Within r2SCAN+rVV10, CsAsSe2 (No. 14) is found to have a formation energy from the elements of -0.72 eV/atom.

Within perturbation theory for the dielectric response (r2SCAN), Ge(NH2)2 (Cmc21) is found to have a high-frequency dielectric constant ε_∞ used in the polaron model of 5.54.

Within DFT-r2SCAN, PbPtTe (No. 198) is found to have an average volume per atom of 24.7 Å3/atom.

Li4TeO5 (No. 2) was studied in r2SCAN, harmonic, where its lowest optical phonon frequency ω_opt(Γ) in r2SCAN (< 0 if imaginary) equals 83 cm-1, its r2SCAN maximum zone-center phonon frequency without the nonanalytic correction equals 744 cm-1, its lowest r2SCAN phonon frequency at zone-boundary points q = G/2 (negative if imaginary) equals -35 cm-1, its most negative vibrational frequency with the r2SCAN meta-GGA (0 if all frequencies are real) equals -35 cm-1 and its highest r2SCAN phonon frequency equals 797 cm-1.

KIn(OH)4 (No. 82) was studied in DFT-r2SCAN, where its magnetic moment equals 0.00 μB per atom.

Within DFT-r2SCAN, Ti4HgInC2 (No. 187) is found to have a formation energy from the elements of -0.72 eV/atom.

Within r2SCAN+rVV10, InS (No. 139) is found to have a magnetic moment of 0.00 μB per atom.

LiMg2Ni2Sb2 (No. 122) was studied in DFT-r2SCAN, where its calculated energy band gap equals 0.00 eV.

Within DFT-HSE06, HgSb2O6 (No. 162) is found to have a calculated energy band gap of 2.23 eV.

Sb2Te (C2/c) was studied in r2SCAN+D4, where its theoretical density equals 6.45 g/cm³, its E_compound − E_competing phases equals 98 meV atom⁻¹ and its density of states at the Fermi energy equals 0.25 per eV per atom.

Within DFT-PBEsol, Sr2Cu2Tl (No. 166) is found to have an average volume per atom of 27.6 Å3/atom.

Within DFT-r2SCAN, Li2SbO(BO3) (Cc) is found to have a total (electronic + ionic) dielectric constant of 5.3.

Within DFT-r2SCAN, Li2ZnZrO4 (Imm2) is found to have an average volume per atom of 10.0 Å3/atom.

Within DFT-r2SCAN, YZnAsO (No. 129) (temperature: 300) is found to have a largest eigenvalue of κ_lat (r2SCAN, phonon BTE, T = 300 K) of 6.44 W/m-K, a direction-averaged phonon thermal conductivity of the isotopically pure crystal at 300 K from the Boltzmann transport equation with r2SCAN of 5.26 W/m-K, a fractional four-phonon contribution to the inverse lifetime of heat-carrying phonons at 300 K from Boltzmann transport theory at the r2SCAN level of 8 % and a phonon mean free path at which the normalized cumulative κ_L reaches 0.5 (BTE with r2SCAN, T = 300 K) of 14.2 nm.

Within DFT-r2SCAN, Ti2PtAl (No. 59) is found to have an average volume per atom of 15.8 Å3/atom.

Rb2ZrAs2 (No. 72) (gap: HSE06, wavelength: 589, thickness: 500) was studied in an independent-particle absorption spectrum (r2SCAN+rVV10, shifted to HSE06's gap), where its calculated optical absorption edge minus bandgap equals 0.14 eV, its spread in the absorption edge across light polarizations equals 0.56 eV, its optical absorption coefficient α at 589 nm equals 14.44 per μm, its maximum theoretical power conversion efficiency (PCE) of a solar absorber layer 500 nm thick equals 29.3 %, its refractive index at a wavelength of 589 nm equals 2.39 and its 589 nm birefringence equals 0.780.